DFT results

* single Nb atom on free-standing ML 1H-MoS<sub>2</sub> with a pair of nearest-neighbour vacant S columns: rev-vdW-DF2 on r2SCAN+rVV10 geometries (remark: not checked against measurements; a trap on the path costs more to leave; leaving the opening costs more) out-of-plane migration barrier through the layer from the landing site 2.13 eV
* single Ru atom on freestanding pristine monolayer GaSe: r2SCAN+rVV10 (remark: not checked against measurements; a trap on the path costs more to leave) out-of-plane migration barrier through the layer from the landing site 0.11 eV
* one Pd atom on substrate-free monolayer 1H-MoS<sub>2</sub> with an isolated O_S point defect in the top S sublayer: rev-vdW-DF2 on r2SCAN+rVV10 geometries (remark: not checked against measurements; the top is a crossing of two electronic states) E<sub>a</sub> for penetration of the sheet from above, from the landing site 5.11 eV, penetration barrier from below, relative to the landing site 5.35 eV
* single Zr atom on freestanding pristine monolayer GaS: r2SCAN+rVV10 (remark: not checked against measurements; the atom pulls one of the sheet's from its place; a trap on the path costs more to leave; assumes that the spin changes freely) out-of-plane migration barrier through the layer from the landing site 0.96 eV
* single Ta atom on freestanding pristine hexagonal bilayer SiO<sub>2</sub>: RPBE on r2SCAN+rVV10 geometries (remark: not checked against measurements; a lower path may be missing; a trap on the path costs more to leave; assumes that the spin changes freely) out-of-plane migration barrier through the layer from the landing site 1.28 eV
* one Ru atom on substrate-free monolayer 1H-TaS<sub>2</sub> with an isolated O_S point defect in the top S sublayer: RPBE on rev-vdW-DF2 geometries (remark: not checked against measurements; a trap on the path costs more to leave; from below, a trap on the path costs more to leave) E<sub>a</sub> for penetration of the sheet from above, from the landing site 1.96 eV, penetration barrier from below, relative to the landing site 2.58 eV
* Sb/h-BN free-standing monolayer with a pentagon-heptagon grain boundary, tilt angle 21.8°, homoelemental N-N bonds (one Sb atom): RPBE on r2SCAN+rVV10 geometries (remark: not checked against measurements) E<sub>a</sub> for penetration of the sheet from above, from the landing site 3.71 eV, penetration barrier from below, relative to the landing site 3.69 eV
* Sb single atom on free-standing 1H-phase MoS<sub>2</sub> monolayer with one Nb dopant occupying one Mo site: HSE06+rVV10 on r2SCAN+rVV10 geometries (remark: not checked against measurements; assumes that the spin changes freely) out-of-plane migration barrier through the layer from the landing site 6.13 eV
* one Sb atom on free-standing monolayer 1H-WSe2 with two neighbouring Se vacancies in the upper face: rev-vdW-DF2 on r2SCAN+rVV10 geometries (remark: not checked against measurements) E<sub>a</sub> for penetration of the sheet from above, from the landing site 5.63 eV, penetration barrier from below, relative to the landing site 2.47 eV
* single Ir atom on freestanding pristine monolayer TaS<sub>2</sub> in the 1H phase: RPBE on rev-vdW-DF2 geometries (remark: not checked against measurements; a trap on the path costs more to leave) out-of-plane migration barrier through the layer from the landing site 2.41 eV
* single potassium atom on free-standing graphene with a four-atom vacancy centred on one C with its three neighbours, its 6 edge atoms each bonded to one H: rev-vdW-DF2 on r2SCAN+rVV10 geometries (remark: not checked against measurements) out-of-plane migration barrier through the layer from the landing site 1.37 eV
* K single atom + V_S(top) in free-standing 1H-MoS<sub>2</sub> monolayer: rev-vdW-DF2 on r2SCAN+rVV10 geometries (remark: not checked against measurements) E<sub>a</sub> for penetration of the sheet from above, from the landing site 9.65 eV, penetration barrier from below, relative to the landing site 9.32 eV
* single Bi atom on unsupported monolayer hexagonal BN with a six-atom ring hole passivated by 6 H, one per rim atom: RPBE on r2SCAN+rVV10 geometries (remark: not checked against measurements; assumes that the spin changes freely) out-of-plane migration barrier through the layer from the landing site 1.95 eV
* one Cr atom on a perfect, vacancy-free 1T-SnS<sub>2</sub> ML sheet (freestanding): RPBE on r2SCAN+rVV10 geometries (remark: not checked against measurements; assumes that the spin changes freely) out-of-plane migration barrier through the layer from the landing site 2.39 eV
* one Pt atom on free-standing graphene with a six-atom hole (one ring) whose 6 rim atoms each carry one F: HSE06+rVV10 on r2SCAN+rVV10 geometries (remark: not checked against measurements; a trap on the path costs more to leave) out-of-plane migration barrier through the layer from the landing site 2.31 eV
* single Hf atom on unsupported 1H-phase MoS<sub>2</sub> monolayer with a pore left by removing one Mo and its full shell of six S: rev-vdW-DF2 on r2SCAN+rVV10 geometries (remark: not checked against measurements; may not be converged; the empty opening is metastable; leaving the opening costs more) out-of-plane migration barrier through the layer from the landing site 0.26 eV